Simulation summary

1. iridium antimonide (IrSb2) (P2_1/c): r2SCAN magnetization M 0.00 Bohr magnetons per atom
2. Br2HfK4Te3 (Cmcm): r2SCAN ion-clamped dielectric constant 5.30
3. potassium calcium iodide (KCaI3) (R-3): r2SCAN+rVV10 crystallographic density D_x 3.49 g cm⁻³, decomposition energy (negative if stable) 34 meV per atom, cohesion energy 3.26 eV per atom; vs lab value: KCaI3 (Cmcm): density = 3.81 g/cm³
4. monoclinic Ga2S3 (Cc): r2SCAN+rVV10 magnetization M 0.00 Bohr magnetons per atom